DFT results

crystal, space group, case, theory, remark, result
Ba3Sr2Ca, Pm, -, HSE06 hybrid DFT, -, ΔH_f 0.02 eV atom⁻¹
La2Ag2SiSn(11-20) slab, "P3m1, #156", 7.0 Å film, r2SCAN meta-GGA, doubtful: it includes the strain energy of another functional's geometry, surface energy γ 1.12 J/m²
Cu5SnAs, "P4/mmm, #123", -, mTASK, -, density of states N(E) averaged over approximately E_F ± 0.4 eV 0.242 states/eV per atom
SnGeTe2S2, "C2, #5", -, PBEsol+D3, -, ΔE_mix vs. I-4 SnGeS4 and I-4 SnGeTe4 25.39 meV/atom